Calculated properties

CaPtAuIn in R3m / DFT (r2SCAN) / DOS within ~0.2 eV of E$_F$: 0.414 states/eV per atom / average electron speed at the Fermi level: 8.006 10⁵ m/s / polarization-averaged intraband plasma energy: 6.158 eV / free-carrier plasma energy in the ab plane: 6.935 eV / Drude plasma frequency for light polarized along c: 4.193 eV / bulk resistivity × MFP, directional mean: 12.15 10⁻¹⁶ Ω m²
scandium nitride in P$\bar{6}$m2 / hybrid DFT (HSE06) / calculated VBM–CBM gap: 0.89 eV; vs experimental value: ScN (Fm-3m): band gap = 0.9 eV